1. *CHCHCCH(O)CH2CH2CCH + *O → *CHCHCCH(O)CH2CH2CC + *OH on Rh(100): r²SCAN+rVV10//rev-vdW-DF2 (remark: the same calculation in rev-vdW-DF2 missed its lab check) activation barrier from the separately adsorbed reactants 1.28 eV
2. the reaction Ni(tmeda)Cl* + AlH(CH3)2Cl* → Ni(tmeda)(CH3)Cl* + AlH(CH3)Cl* on Al-terminated Ni2Al3(10-11), tmeda: tetramethylethylenediamine: RPBE//rev-vdW-DF2 (remark: the barrier may be far too high, as the path may not begin at the reactant's lowest pose) activation barrier from the separately adsorbed reactants 1.93 eV
3. the reaction CHC(CF3)O* + O* → CC(CF3)O* + OH* on Ir(100): optB88-vdW//rev-vdW-DF2 (remark: the same calculation in rev-vdW-DF2 missed its lab check) activation barrier from the separately adsorbed reactants 0.76 eV
4. the reaction TiBr4* + SiH3* → TiBr3* + SiH3Br* on Si/Ti-terminated C54-TiSi2(131) (axes a < b < c): rev-vdW-DF2 (remark: this method missed its lab check; a lower path, on which other bonds change too, may exist) activation barrier from the separately adsorbed reactants 1.06 eV
5. surface reaction Al(N(CH3)2)3(ads) + RuCl2(CO)3(ads) → Al(N(CH3)2)3Cl(ads) + RuCl(CO)3(ads) on Al/Ru-terminated RuAl(110): RPBE//rev-vdW-DF2 (remark: the saddle is only one stage's, and another may be higher; a much lower path may exist; DFT didn't follow the whole path) activation barrier from the separately adsorbed reactants 2.98 eV
6. reaction Ru(C6H6)(chd)* + O* → Ru(C6H6)* + cyclo[CH(O)CH2CH2CHCHCH]* on Ru(10-15) precovered with 5.9 O per nm², 1.69 nm² cell, chd: 1,3-cyclohexadiene: r²SCAN+rVV10//rev-vdW-DF2 (remark: the same calculation in rev-vdW-DF2 missed its lab check on clean surfaces' barriers; the layer rearranges into a higher form than its reference, and a lower one may exist; an adsorbate's ring lies on the surface, and has nearly left its metal; the barrier may be far too high, as the path may not begin at the reactant's lowest pose; the search may have missed a lower arrangement of the layer; the barrier may be too low, as DFT didn't follow the whole path; a lower path may have been missed; DFT didn't follow the whole path) activation barrier from the separately adsorbed reactants 1.90 eV
7. reaction H2* + I* → HI* + H* on Al-terminated D023-ZrAl3(110): RPBE//rev-vdW-DF2 activation barrier from the separately adsorbed reactants 1.66 eV
8. reaction MoO2(acac)2* + O* → MoO2(CH3C(O)CC(CH3)O)(acac)* + OH* on Mo(110) precovered with 4.6 O per nm², 1.75 nm² cell, acac: acetylacetonate: rev-vdW-DF2 (remark: this method missed its lab check on clean surfaces' barriers) activation barrier from the separately adsorbed reactants 1.27 eV
9. the reaction NiCl2* + H* → NiCl* + HCl* on Al-terminated NiAl(100): RPBE//rev-vdW-DF2 (remark: freeing the products takes more than this barrier; only an estimate, as no saddle converged; a reactant or product has no intact minimum) activation barrier from the separately adsorbed reactants 1.91 eV
10. *CHCCHCHCHO + *O → *CHCCHCHCO + *OH on Pt(111): optB88-vdW//rev-vdW-DF2 (remark: the same calculation in rev-vdW-DF2 missed its lab check) activation barrier from the separately adsorbed reactants 1.37 eV
11. AlCl3* + CuCl* → AlCl4* + Cu* step on the (101) facet of θ-phase CuAl2 with Al/Cu termination: optB88-vdW//rev-vdW-DF2 (remark: the same calculation in rev-vdW-DF2 missed its lab check) activation barrier from the separately adsorbed reactants 0.49 eV
12. reaction Co(Me-amd)2* + H* → Co(Me-amd)* + HMe-amd* on Co/Si-terminated CoSi2(110), HMe-amd: N,N'-dimethylacetamidine, Me-amd: N,N'-dimethylacetamidinate: RPBE//rev-vdW-DF2 (remark: the saddle is only one stage's, and another may be higher; DFT didn't follow the whole path) activation barrier from the separately adsorbed reactants 1.01 eV
13. *CH3NC(CH3)NCH + *O → *CH3NC(CH3)NC + *OH on Co(0001): optB88-vdW//rev-vdW-DF2 (remark: the same calculation in rev-vdW-DF2 missed its lab check) activation barrier from the separately adsorbed reactants 1.35 eV
14. elementary reaction MoO2Cl2(ads) + SiI3(ads) → MoO2Cl(ads) + SiClI3(ads) on Mo/Si-terminated tetr-MoSi2(110): rev-vdW-DF2 (remark: this method missed its lab check) activation barrier from the separately adsorbed reactants 1.11 eV
15. *CH3NC(CH3)O + *O → *CH3C(O)NCH2 + *OH on Ni(111): RPBE//rev-vdW-DF2 (remark: the program warned about an electronic state) activation barrier from the separately adsorbed reactants 1.53 eV